Computed values

GGA-PBEsol predicts that Ni₃Co₂Fe₃ (space group Pm, No. 6) has a crystallographic density Dx of 8.994 g cm⁻³, a nearest-neighbor distance averaged over all atoms of 2.437 angstrom, a unit-cell parameter a of 4.915 angstrom, a lattice parameter b of 4.037 angstrom, a length of lattice vector c of 4.929 angstrom and a β (conventional cell) of 119.4 °. GGA-PBEsol gives ordered MgSi₀.₇₅Ge₀.₂₅N₂ (space group P1, No. 1) a calculated bandgap energy of 3.68 eV.